Simulation summary

Task: estimate the PBEsol result for NaTaSe2 in P-6m2.
Answer: E_f -0.94 eV per atom